interstitial N$_{2}$ molecule in a-InGaZnO of composition In:Ga:Zn = 2:1:1, Fermi level at the conduction band minimum, against N2 gas
functional: r²SCAN
remark: a learned potential made the glass; not checked against measurements; without dispersion
standard deviation of the formation energy across sites adjacent to voids in charge state 0: 0.65 eV

one added water molecule (whole or as two hydroxyls) in amorphous In-Zn oxide (In:Zn = 1:1), Fermi level at the conduction band minimum, against water vapour
functional: HSE06 (relaxed in HSE06)
remark: a learned potential made the glass; not checked against measurements, and a related check on crystals missed; without dispersion
standard deviation over sites beside voids of the formation energy (charge 0, as two hydroxyls): 0.33 eV
standard deviation over sites beside voids of the formation energy (charge 0, as a whole molecule): 0.32 eV

one added water molecule (whole or as two hydroxyls) in amorphous In-Ga-Zn oxide (In:Ga:Zn = 5:1:3), Fermi level at the conduction band minimum, against water vapour
functional: HSE06
remark: a learned potential made the glass; not checked against measurements, and a related check on crystals missed; without dispersion
standard deviation over sites beside voids of the formation energy (charge 0, as two hydroxyls): 0.34 eV
standard deviation over sites beside voids of the formation energy (charge 0, as a whole molecule): 0.29 eV

an interstitial N2 molecule in amorphous In-Ga oxide (In:Ga = 1:2), Fermi level at the conduction band minimum, against N2 gas
functional: DD-PBE0
remark: a learned potential made the glass; not checked against measurements; without dispersion
standard deviation of the formation energy across sites adjacent to voids in charge state 0: 0.40 eV

an interstitial H2 molecule in amorphous InGaZnO4, Fermi level at the conduction band minimum, against H2 gas
functional: DD-PBE0
remark: a learned potential made the glass; not checked against measurements
standard deviation σ of the defect formation energy over sites neighbouring voids for intact H$_{2}$ in the 0 charge state: 0.09 eV

an interstitial O2 molecule in amorphous In-Zn oxide (In:Zn = 2:1), Fermi level at the conduction band minimum, against O2 gas
functional: HSE06 (relaxed in HSE06)
remark: a learned potential made the glass; not checked against measurements, and a related check on crystals missed; without dispersion
standard deviation of the formation energy across sites adjacent to voids in charge state 0: 0.41 eV
standard deviation of the formation energy across sites adjacent to voids in charge state -1: 0.44 eV
standard deviation of the formation energy across sites adjacent to voids in charge state -2: 0.47 eV

H2O/2OH defect from one additional water molecule in amorphous In-Ga-Zn-O (cation composition 5:1:6), Fermi level at the conduction band minimum, against water vapour
functional: r²SCAN
remark: a learned potential made the glass; not checked against measurements, and a related check on crystals missed; without dispersion
standard deviation over sites beside voids of the formation energy (charge 0, as two hydroxyls): 0.30 eV
standard deviation over sites beside voids of the formation energy (charge 0, as a whole molecule): 0.36 eV

H2O/2OH defect from one additional water molecule in amorphous In-Ga-Zn-O (cation composition 3:2:1), Fermi level at the conduction band minimum, against water vapour
functional: HSE06 (relaxed in HSE06)
remark: a learned potential made the glass; not checked against measurements, and a related check on crystals missed; without dispersion
standard deviation over sites beside voids of the formation energy (charge 0, as two hydroxyls): 0.41 eV
standard deviation over sites beside voids of the formation energy (charge 0, as a whole molecule): 0.25 eV

one added water molecule (whole or as two hydroxyls) in amorphous In-Ga-Zn oxide (In:Ga:Zn = 2:3:1), Fermi level at the conduction band minimum, against water vapour
functional: r²SCAN
remark: a learned potential made the glass; not checked against measurements, and a related check on crystals missed; without dispersion
standard deviation over sites beside voids of the formation energy (charge 0, as two hydroxyls): 0.38 eV
standard deviation over sites beside voids of the formation energy (charge 0, as a whole molecule): 0.20 eV

one added water molecule (whole or as two hydroxyls) in amorphous Ga-Zn oxide (Ga:Zn = 1:5), Fermi level at the conduction band minimum, against water vapour
functional: HSE06 (relaxed in HSE06)
remark: a learned potential made the glass; not checked against measurements, and a related check on crystals missed; without dispersion
standard deviation over sites beside voids of the formation energy (charge 0, as two hydroxyls): 0.32 eV
standard deviation over sites beside voids of the formation energy (charge 0, as a whole molecule): 0.28 eV

interstitial H$_{2}$ molecule in a-InGaZnO of composition In:Ga:Zn = 3:1:2, Fermi level at the conduction band minimum, against H2 gas
functional: HSE06
remark: a learned potential made the glass; not checked against measurements
standard deviation σ of the defect formation energy over sites neighbouring voids for intact H$_{2}$ in the 0 charge state: 0.17 eV

interstitial N$_{2}$ molecule in a-InGaZnO of composition In:Ga:Zn = 2:2:1, Fermi level at the conduction band minimum, against N2 gas
functional: HSE06 (relaxed in HSE06)
remark: a learned potential made the glass; not checked against measurements; without dispersion
standard deviation of the formation energy across sites adjacent to voids in charge state 0: 0.54 eV

an interstitial N2 molecule in amorphous In-Ga-Zn oxide (In:Ga:Zn = 1:1:4), Fermi level at the conduction band minimum, against N2 gas
functional: r²SCAN
remark: a learned potential made the glass; not checked against measurements; without dispersion
standard deviation of the formation energy across sites adjacent to voids in charge state 0: 0.35 eV

interstitial N$_{2}$ molecule in a-InGaZnO of composition In:Ga:Zn = 1:2:1, Fermi level at the conduction band minimum, against N2 gas
functional: DD-PBE0
remark: a learned potential made the glass; not checked against measurements; without dispersion
standard deviation of the formation energy across sites adjacent to voids in charge state 0: 0.24 eV

(O$_{2}$)_i in a-InZnO (In:Zn = 1:5), Fermi level at the conduction band minimum, against O2 gas
functional: HISS
remark: a learned potential made the glass; not checked against measurements, and a related check on crystals missed; without dispersion
standard deviation of the formation energy across sites adjacent to voids in charge state -1: 0.73 eV
standard deviation of the formation energy across sites adjacent to voids in charge state -2: 0.75 eV

interstitial H$_{2}$ molecule in a-InGaZnO of composition In:Ga:Zn = 1:4:1, Fermi level at the conduction band minimum, against H2 gas
functional: HSE06
remark: a learned potential made the glass; not checked against measurements
standard deviation σ of the defect formation energy over sites neighbouring voids for intact H$_{2}$ in the 0 charge state: 0.09 eV

(O$_{2}$)_i in a-InZnO (In:Zn = 1:3), Fermi level at the conduction band minimum, against O2 gas
functional: DD-PBE0
remark: a learned potential made the glass; not checked against measurements, and a related check on crystals missed; without dispersion
standard deviation of the formation energy across sites adjacent to voids in charge state 0: 0.46 eV
standard deviation of the formation energy across sites adjacent to voids in charge state -1: 0.32 eV
standard deviation of the formation energy across sites adjacent to voids in charge state -2: 0.21 eV

interstitial H$_{2}$ molecule in a-InGaZnO of composition In:Ga:Zn = 2:1:3, Fermi level at the conduction band minimum, against H2 gas
functional: DD-PBE0
remark: a learned potential made the glass; not checked against measurements
standard deviation σ of the defect formation energy over sites neighbouring voids for intact H$_{2}$ in the 0 charge state: 0.16 eV